Computed values

* hydroxylated monoclinic HfO2(-111), with 2.3 terminal OH and 2.3 bridging OH per nm², N atom (bonded to H, C and N; donating an H bond to O) of intact adsorbed 1,2,4-triazole, coverage 0.76 per nm²: r2SCAN on r2SCAN+rVV10 geometries ground-state Bader charge of N -0.91 e, Bader charge on N in the core-hole state, including the charge of the hole -0.96 e, core-hole-induced increase in the adsorbate's Bader electron count (overestimates CT) 0.14
* beta-trisilicon tetranitride, complex of O at an interstitial site and P substituting for Si (O_i–P_Si), charge state -1: r2SCAN meta-GGA Bader partial charge q on one nitrogen atom lying 3.9 Å from the defect center -2.29 e, Bader partial charge q on one silicon atom lying 4.0 Å from the defect center 3.07 e, Bader partial charge q on one nitrogen atom lying 4.0 Å from the defect center -2.31 e, Bader partial charge q on one silicon atom lying 4.2 Å from the defect center 3.07 e, Bader partial charge q on one nitrogen atom lying 4.4 Å from the defect center -2.32 e, N Bader charge (mean of 2 atoms, 5.3 Å from defect centre) -2.32 e
* α-cristobalite SiO2(101) surface with 4.9 single silanol groups per nm², N atom (in C6H16MoN3; bonded to C and Mo) of the adsorbed product of the step O-Mo(NtBu)2(NMe2)* → O-Mo(NtBu)(NMe2)(NH)* + Me2C=CH2 (earlier: Mo(NtBu)2(NMe2)2 binds at O-H and loses NMe2 as HNMe2), coverage = 0.61/nm2: r2SCAN on r2SCAN+rVV10 geometries (remark: the product may have lower forms) ground-state Bader charge of N -1.14 e, Bader charge on N in the core-hole state, including the charge of the hole -1.06 e, core-hole-induced increase in the adsorbate's Bader electron count (overestimates CT) 0.17
* sinoite (disilicon dinitride oxide), complex of antisite O on the N sublattice and antisite N on the O sublattice (O_N–N_O), charge -2, atom: N with 3 Si at 1.68 to 1.79 Å, 2.3 Å from the defect: r2SCAN meta-GGA ground-state Bader charge of N -2.28 e, change in N Bader charge relative to the perfect crystal 0.03 e
* aluminium nitride (AlN), N self-interstitial (N_i), charge state -3: r2SCAN meta-GGA Bader partial charge q on one nitrogen atom lying 2.8 Å from the defect center -2.40 e, N Bader charge (mean of 2 atoms, 3.4 Å from defect centre) -2.40 e, Bader partial charge q on one nitrogen atom lying 3.5 Å from the defect center -2.41 e, N Bader charge (mean of 2 atoms, 3.8 Å from defect centre) -2.38 e
* wurtzite GaN in P63mc, In on Ga's site, charge 0: r2SCAN meta-GGA N Bader charge (mean of 4 atoms, 2.1 Å from defect centre) -1.60 e, Bader partial charge q on one nitrogen atom lying 3.2 Å from the defect center -1.62 e, Ga Bader charge (mean of 10 atoms, 3.2 Å from defect centre) 1.62 e, N Bader charge (mean of 3 atoms, 3.7 Å from defect centre) -1.61 e, Bader partial charge q on one gallium atom lying 5.2 Å from the defect center 1.61 e